Simulation summary

a-InGaZnO₄ (low density, 4.75 g/cc), O atom (of a hydroxyl; neighbours Zn at 2.05 Å (which has 4 O), In at 2.10 Å (5 O), Zn at 2.10 Å (4 O); H at 1.042 Å; 1.04 Å from the defect) at interstitial H (charge +1; as a hydroxyl; nearest metals Zn at 2.5 Å, In at 2.6 Å, Ga at 2.6 Å, Zn at 2.6 Å and Zn at 2.8 Å), smeared by 1 eV, energy axis anchored to the peak position measured for ZnO | r2SCAN with a full core hole (remark: such values missed their lab check; a learned potential made the glass; includes a lasting rearrangement of the glass) | O K-edge absorption onset at a cross section of 0.25 Mb: 532.82 eV | normalized first moment of the O K-edge XAS spectrum over 528–548 eV: 539.60 eV | position of the 1st of 3 absorption peaks at the O K edge: 535.5 eV | energy of the 2nd of 3 maxima in the oxygen K-edge X-ray absorption spectrum: 537.4 eV | O K-edge XANES peak position (peak 3 of 3): 539.9 eV